Computed values

With r2SCAN+rVV10, we obtain for Rb2Se(110) (Fm-3m) with a GaAs(110) (F-43m) overlayer a work of separation per unit area of 0.606 J/m2, a closest atomic contact across the interface of 2.45 Å and an interface dipole (ID) of 2.68 eV.
Calculations on Au3Hf on amorphous Al2O3 with r2SCAN with HSE06 band edges (remark: a learned potential made the glass; doubtful) yield a barrier height Φ_Bp of 4.01 eV.
With r2SCAN+rVV10 with HSE06 band edges, we obtain for MgF2(110) (P4_2/mnm) with an YBO3(100) (Cmcm) overlayer a valence-band offset (YBO3 minus MgF2) of 2.62 eV and a conduction-band offset (YBO3 minus MgF2) of 0.108 eV.
Calculations on CF on SiH with r2SCAN+rVV10 with HSE06 band edges (remark: this method failed a lab check: barrier for holes) yield a valence-band offset (SiH minus CF) of 3.44 eV.